DFT results

- Sr2MnHgO2Se2 (space group Cm): PET-OMat-S (machine-learned potential) Debye temperature from elastic constants 225.3 K
- CsScTe<sub>2</sub> (space group R-3m, rhombohedral): GGA-PBEsol Debye temperature from elastic constants 192.8 K